First-principles data

formula & case & theory & remark & La solution energy with hexagonal La2O3 as reactant and monoclinic HfO2 as product [eV per La] \\
\hline
vacuum-separated Hf0.5Zr0.5O2 (101) slab containing 6 cation planes and constructed from the tetragonal structure (space group P42/nmc) & indexed on a 3.6 × 3.6 × 5.2 Å cell, Hf and Zr in alternate planes, with 2 H2O taken up on each face, doped with 2 La for Hf and 1 O vacancy per 45 Å² cell, dopants in the second cation layer at the face with the higher vacuum level before doping & r2SCAN+rVV10 & not checked against measurements & -0.166 \\